At the BEEF-vdW on rescaled rev-vdW-DF2 geometries level, Ge substituting for one Si atom in the top layer of Si/Ti-terminated Ti₅Si₃(0001) (remark: the same calculation in rev-vdW-DF2 missed its lab check on pure metals) shows a substitution energy (Ge taken from solid Ge, Si returned to solid Si) of -0.17 eV.

According to r2SCAN, substitutional Zn on the W site in amorphous W₃₉Si₂₃N₃₈ (average over sites) (remark: not checked against measurements; a learned potential made the glass) has a substitution energy (against bulk Zn and bulk W) of 0.42 eV.

At the rev-vdW-DF2 level, Cu(111) with one top-layer Cu atom replaced by Nb (remark: this method missed its lab check on pure metals) shows a substitution energy (Nb taken from solid Nb, Cu returned to solid Cu) of 1.54 eV and a segregation energy (from the like site 4.1 Å deep, negative if this site is favored) of 0.31 eV.

According to r2SCAN, substitutional In on the Mo site in amorphous MoN (average over sites) (remark: not checked against measurements; a learned potential made the glass) has a substitution energy (against bulk In and bulk Mo) of 2.32 eV.